Simulation summary

YHf5N6 [C2/m, No. 12], neutral nitrogen vacancy (V_N) (site 2 of 2), supercell size: 36 atoms / PBEsol / N(E) within ~0.4 eV of EF 0.301 states/eV per atom
HfSnS2Te2 [P3m1], As substituting for Te (site 4 of 4), 1 in 12 / r²SCAN+D3(BJ)+SOC / N(E) within ~0.4 eV of EF 0.260 states/eV per atom
Nb8RhCo2Sb4 [I-42m] / PBEsol / N(E) within ~0.4 eV of EF 0.775 states/eV per atom
Hf2ZrNbS8 [P3m1, No. 156], arsenic atom occupying a sulfur lattice site (As_S) (site 1 of 8), 1/24 substitution / r2SCAN / N(E) within ~0.4 eV of EF 0.284 states/eV per atom
TiCu2Ge [P4/mmm, No. 123], neutral copper vacancy (V_Cu), supercell size: 32 atoms / HISS / N(E) within ~0.4 eV of EF 0.338 states/eV per atom
TaMo3S3Se5 [P3m1], neutral Cu interstitial, 36-atom cell / rMS-RPBEl / N(E) within ~0.4 eV of EF 0.209 states/eV per atom
La5YAs6 [C2/m] / AM05 / N(E) within ~0.4 eV of EF 0.163 states/eV per atom
FeRu3Zn12 [Amm2, No. 38] / r2SCAN / N(E) within ~0.4 eV of EF 0.269 states/eV per atom / spin polarization P close to the Fermi level -7.22 % / highest spin magnetic moment among all atomic sites 2.429 μ_B
Nb3WV2C6 [Pm], neutral C vacancy (site 6 of 6), 24-atom cell / PBEsol / N(E) within ~0.4 eV of EF 0.473 states/eV per atom
Zr2TiRuN4 [P2_1/m, No. 11] / LDA / N(E) within ~0.4 eV of EF 0.277 states/eV per atom
ordered In0.5Ga0.5Sb [P4/mmm, No. 123] / LAK / N(E) within ~0.4 eV of EF 0.533 states/eV per atom
Ba3Ga2Si2 [C2/m, No. 12] / PBEsol (remark: doubtful: it relaxed to a cell whose proportions differ from the given one's by over 8%) / N(E) within ~0.4 eV of EF 0.509 states/eV per atom
Sc3As2Te [P6_3/mmc, No. 194] / r²SCAN+SOC / N(E) within ~0.4 eV of EF 0.299 states/eV per atom
Ta3WCu4Al4 [Cm, No. 8] / r²SCAN+SOC / N(E) within ~0.4 eV of EF 0.391 states/eV per atom
CaLa6Te8 [I4/mmm, No. 139] / PBEsol (remark: doubtful) / N(E) within ~0.4 eV of EF 0.462 states/eV per atom
MgTi2Pt2CuZn2 [P-4m2, No. 115], neutral copper antisite on the titanium site (Cu_Ti), supercell size: 32 atoms / PBEsol / N(E) within ~0.4 eV of EF 0.571 states/eV per atom